NaCl-type GaN with Yb substituting 8.33% of the cations, zero stress, one Ga44Yb4N48 special quasirandom structure (SQS)
functional: HSE06 on r²SCAN+rVV10 geometries
remark: not checked against measurements; 4f levels left out
VBM relative to wurtzite, aligned at the anions: 0.37 eV
shift of the conduction band minimum from its wurtzite-phase value, referenced to the anions: -1.01 eV

NaCl-type AlN with B substituting 16.7% of the cations, zero stress, one Al40B8N48 special quasirandom structure (SQS)
functional: HSE06 on r²SCAN+rVV10 geometries
remark: not checked against measurements
VBM relative to wurtzite, aligned at the anions: -0.08 eV
shift of the conduction band minimum from its wurtzite-phase value, referenced to the anions: -0.46 eV

GaN:Si with compensating cation vacancies, layered hexagonal with the layers fixed flat, cation-site fractions 12.5% Si and 4.17% vacant, zero stress, one Ga40Si6N48 special quasirandom structure (SQS)
functional: HSE06 on r²SCAN+rVV10 geometries
remark: not checked against measurements
VBM relative to wurtzite, aligned at the anions: -0.35 eV
shift of the conduction band minimum from its wurtzite-phase value, referenced to the anions: -0.05 eV

magnesium- and oxygen-doped cubic rocksalt GaN (2.08% of cation sites and 2.08% of anion sites, respectively), zero stress, one Ga47MgN47O special quasirandom structure (SQS)
functional: HSE06 on r²SCAN+rVV10 geometries
remark: not checked against measurements
VBM relative to wurtzite, aligned at the anions: 0.15 eV
shift of the conduction band minimum from its wurtzite-phase value, referenced to the anions: -1.06 eV

sphalerite-type Al0.67Sc0.33N with In occupying 16.7% of the cation sublattice, zero stress, one Al24Sc16In8N48 special quasirandom structure (SQS)
functional: HSE06 on r²SCAN+rVV10 geometries
remark: not checked against measurements
VBM relative to wurtzite, aligned at the anions: -0.13 eV
shift of the conduction band minimum from its wurtzite-phase value, referenced to the anions: -0.20 eV

NaCl-type GaN with Dy substituting 25% of the cations, zero stress, one Ga36Dy12N48 special quasirandom structure (SQS)
functional: HSE06 on r²SCAN+rVV10 geometries
remark: not checked against measurements; 4f levels left out
VBM relative to wurtzite, aligned at the anions: 0.44 eV
shift of the conduction band minimum from its wurtzite-phase value, referenced to the anions: 0.00 eV

zinc blende ZnO with Na on 16.7% of the cation sites and Al on 16.7% of the cation sites, stress-free, one quasi-random Zn32Na8Al8O48 cell
functional: HSE06 on r²SCAN+rVV10 geometries
remark: not checked against measurements
VBM relative to wurtzite, aligned at the anions: -0.43 eV
shift of the conduction band minimum from its wurtzite-phase value, referenced to the anions: -0.05 eV

layered hexagonal AlN alloyed with Zn and Ta (16.7% and 8.33% of the cation sublattice, respectively), flat layers imposed, zero stress, one Al36Zn8Ta4N48 special quasirandom structure (SQS)
functional: HSE06 on r²SCAN+rVV10 geometries
remark: not checked against measurements
VBM relative to wurtzite, aligned at the anions: 0.51 eV
shift of the conduction band minimum from its wurtzite-phase value, referenced to the anions: -0.42 eV

In-substituted Al0.83Sc0.17N in the layered hexagonal phase, kept flat, with In at 12.5% cation-site occupancy, zero stress, one Al34Sc8In6N48 special quasirandom structure (SQS)
functional: HSE06 on r²SCAN+rVV10 geometries
remark: not checked against measurements
VBM relative to wurtzite, aligned at the anions: 1.08 eV
shift of the conduction band minimum from its wurtzite-phase value, referenced to the anions: 0.23 eV

sphalerite-type AlN with Er occupying 16.7% of the cation sublattice, zero stress, one Al40Er8N48 special quasirandom structure (SQS)
functional: HSE06 on r²SCAN+rVV10 geometries
remark: not checked against measurements; 4f levels left out
VBM relative to wurtzite, aligned at the anions: -0.04 eV
shift of the conduction band minimum from its wurtzite-phase value, referenced to the anions: -0.68 eV

layered hexagonal (held flat) Al0.67Sc0.33N with Si on 18.8% of the cation sites and compensating vacancies on 6.25% of the cation sites, stress-free, one quasi-random Al20Sc16Si9N48 cell
functional: HSE06 on r²SCAN+rVV10 geometries
remark: not checked against measurements
VBM relative to wurtzite, aligned at the anions: 0.40 eV
shift of the conduction band minimum from its wurtzite-phase value, referenced to the anions: -0.29 eV

sphalerite-type ZnO with Mg occupying 50% of the cation sublattice, zero stress, one Zn24Mg24O48 special quasirandom structure (SQS)
functional: HSE06 on r²SCAN+rVV10 geometries
remark: not checked against measurements
VBM relative to wurtzite, aligned at the anions: -0.11 eV
shift of the conduction band minimum from its wurtzite-phase value, referenced to the anions: -0.07 eV